{"compound": "tetragonal Ag₂MgO₄", "space_group": "I4₁/a, #88", "method": "HSE06", "theoretical band gap [eV]": 2.37}
{"compound": "trigonal Ba₂CaO₃", "space_group": "P-3m1, #164", "method": "r2SCAN", "shear modulus [GPa]": 42, "Young's modulus [GPa]": 108}